* SiO₂/Si(001) stack (structure 2), Si atom (bonded to 1 H at 1.46 Å and 3 O at 1.61 to 1.62 Å; 2.6 Å into the amorphous SiO2 from the interface) in a stack: HSE06 ΔSCF (remark: atoms' shifts narrowly missed their lab check; one small model of the interface; the frozen core made Si's shifts 12% too large in test molecules; includes this model's interface dipole) Si 2p core-electron binding energy shift (ΔCEBE), with the average inside the silicon set to zero 3.06 eV